1. Mo(110) (clean surface), C atom (bonded to 3 C and Ru; one of 2 alike) of intact adsorbed tricarbonyl(2,3-dimethylbutadiene)ruthenium, surface coverage 0.89 nm⁻²: r2SCAN on r2SCAN+rVV10 geometries (remark: at best metastable, as a reacted form is lower; a charge-transfer final state, so the main line may lie higher) net Bader charge of the core-ionized carbon atom, core-hole charge included -1.20 e, adsorbate's uptake of Bader electrons in response to core ionisation (overstates the charge transfer) 0.82